Simulation summary

DFT-PBEsol predicts that CdZn3S4 in P-4m2 has a lowest ω_opt(Γ) (< 0 if imaginary) of 55.33 1/cm, a direction-averaged optical dielectric constant of 6.200, a n_∞ (orientational average) of 2.490 and an optical birefringence (extraordinary minus ordinary) of 0.014.
PBE0-1/3 predicts that Zn5S4Te in I-4m2 has a lowest ω_opt(Γ) (< 0 if imaginary) of 53.21 1/cm.
rVV10 predicts that Ge5SnS5Te in P3m1 ((0001) biaxial strain, ε = -1.2%) has a lowest ω_opt(Γ) (< 0 if imaginary) of 21.25 1/cm.
SevenNet-l3i5 (machine-learned potential) gives W3Nb in Ama2 a lowest ω_opt(Γ) (< 0 if imaginary) of 87.24 1/cm.
SevenNet-0 (machine-learned potential) gives ScNi4Ga in Cmmm a lowest ω_opt(Γ) (< 0 if imaginary) of 33.16 1/cm.
DFT (LDA) gives HgTe in P4_2/mnm (+1.5% (001) biaxial strain, out-of-plane dimension fixed) a lowest ω_opt(Γ) (< 0 if imaginary) of 19.56 1/cm.
r2SCAN+D3(BJ) gives ZrSnS2Te2 in P3m1 (uniaxial strain ∥ [11-20]: -0.75%) a lowest ω_opt(Γ) (< 0 if imaginary) of 21.01 1/cm.
PET-OMat-S (machine-learned potential) gives Sn3PbSi2 in Imm2 (+3.6% (100) biaxial strain, out-of-plane dimension fixed) a lowest ω_opt(Γ) (< 0 if imaginary) of 37.32 1/cm.
SevenNet-l3i5 (machine-learned potential) gives Cu2ZnGeTe4 in I-4 (uniaxial strain ∥ [100]: +2%) a lowest ω_opt(Γ) (< 0 if imaginary) of 50.64 1/cm.
DFT-r2SCAN gives Cd3Mg2Te5 in Imm2 a lowest ω_opt(Γ) (< 0 if imaginary) of 30.67 1/cm, an average κ_L at room temperature of 4.355 W m⁻¹ K⁻¹ and a mean κ_lat of the monoisotopic crystal at room temperature of 4.429 W m⁻¹ K⁻¹.
SevenNet-0 (machine-learned potential) gives WNi3Cd2 in P4/mmm a lowest ω_opt(Γ) (< 0 if imaginary) of 59.78 1/cm.
DFT-PBEsol predicts that SrO2 in C2/c has a lowest ω_opt(Γ) (< 0 if imaginary) of 106.6 1/cm, an average κ_L at room temperature of 4.779 W m⁻¹ K⁻¹ and a mean κ_lat of the monoisotopic crystal at room temperature of 4.788 W m⁻¹ K⁻¹.